According to r²SCAN, V4O7 (space group P-1) has a site magnetic moment (max.) of 1.29 μB, a magnetization of 0.64 T, an absolute DOS spin polarization at EF of 100 % and an energy change from FM to the most stable non-FM ordering of 28 meV per magnetic atom.

According to r²SCAN+rVV10, Sr5Si2P (space group I4/mcm) has a shear modulus of elasticity of 27 GPa and an E of 65 GPa.

According to RPBE, a SrPdSn3(112) slab (space group I4mm) has an E_ads(H) from RPBE of 0.22 eV, an E_ads(S) from RPBE of -0.78 eV and a RPBE adsorption energy of H relative to that of S of 1.00 eV.

According to r²SCAN, a HfTi3N(010) slab (space group Pmn21) (remark: on (010), O next to Hf and Ti, H to Ti) has an Ea(H2O* dissociation, r2SCAN) of 0.12 eV, a r2SCAN dissociative adsorption energy of H2O (adjacent fragments) of -3.76 eV and a transition-state energy ETS for dissociative adsorption of H2O (r²SCAN) of -1.052 eV.

At the r²SCAN level, NiIr4 (space group I4/m) shows an elongation ratio of the Wulff shape of 1, a flatness of the Wulff construction of 1, an area-weighted mean surface energy from the Wulff construction of 2.55 J/m², a formation energy of a 5 nm nanoparticle of 0.292 eV atom⁻¹ and a sphericity of the Wulff shape of 0.91.

At the HSE level, AgCu2PSe4 (space group P-42m) shows a formation energy per atom of -0.15 eV atom⁻¹.

At the r²SCAN level, Ta3W2 (space group I4/mmm) shows a density of 17.73 g/cm³, an E_compound − E_competing phases of 5 meV/atom, an E_coh of 8.05 eV atom⁻¹ and a N(EF) of 0.86 per eV per atom.

According to HISS, NaAg3O2 (space group Ibam) has a computed electronic band gap at the HISS level of 2.37 eV and a computed difference between the lowest direct and fundamental band gaps (E_dir − Eg) in HISS of 0.00 eV.